Crystal, Space group, System, Theory, Remark, ¹⁷O quadrupolar coupling constant CQ [MHz], Spin density integrated over the atom's Voronoi cell [electrons]
polar orthorhombic HfO2, "Pca21, #29", "indium dopant on a hafnium site, charge +1, spin 1, about C1 symmetry, nucleus: O with 2 Hf at 2.03 to 2.14 Å, 1 O at 2.34 Å and 1 In at 2.44 Å, 2.97 Å from the atom with the most spin", r²SCAN on HSE06 geometries, "a lower, rearranged state exists; the electron may be partly the host's own", -8.29, 0.484
sapphire (Al2O3), -, "yttrium dopant on an aluminum site neighboring an oxygen self-interstitial, charge -1, spin 1/2, about C1 symmetry, nucleus: O with 3 Al at 1.79 to 1.90 Å and 1 Y at 2.11 Å, 3.86 Å from the atom with the most spin", r²SCAN on HSE06 geometries, this charge is never the stable one, 3.24, 0.034
ordered Hf0.5Zr0.5O2, "Pc, #7", "manganese dopant on a hafnium site, polar orthorhombic phase, Hf and Zr in alternate (001) planes, charge -2, spin 5/2, about C1 symmetry, nucleus: O with 1 Zr at 2.04 Å, 1 Hf at 2.06 Å and 1 Mn at 2.09 Å, 2.09 Å from the atom with the most spin", r²SCAN on HSE06 geometries, -, 1.25, 0.053